r²SCAN gives YRh2Pd3 [Cmmm, no. 65] a mean Bader atomic volume of yttrium of 15.2 Å³, a mean Bader atomic volume of palladium of 17.3 Å³ and a mean Bader atomic volume of rhodium of 17.9 Å³.

r²SCAN predicts that Ca2Ag5Zn4 [Fmmm] has a mean Bader atomic volume of calcium of 15.5 Å³, a mean Bader atomic volume of silver of 23.5 Å³ and a mean Bader atomic volume of zinc of 18.4 Å³.

r²SCAN predicts that CaSc3 [P-6m2, no. 187] has a mean Bader atomic volume of calcium of 19.6 Å³ and a mean Bader atomic volume of scandium of 28.6 Å³.

r²SCAN+U gives A-site-ordered perovskite YCu3Mn4O12 [Im-3] a mean Bader atomic volume of yttrium of 11.4 Å³, a mean Bader atomic volume of copper of 9.4 Å³, a mean Bader atomic volume of manganese of 6.7 Å³ and a mean Bader atomic volume of oxygen of 10.4 Å³.